- ilmenite-type MgSnO3 [R-3], (10-14) surface, ending in half a plane of O over 2 O and MgSn: DFT (r2SCAN) computed Eg,surf 2.58 eV